Simulation summary

## tetragonal ZrO2 (100) with a Sn (110) overlayer, coincidence cell 2
r2SCAN+rVV10 results
minimum distance across the interface d_min: 2.21 Å
interface dipole Δ: 1.34 eV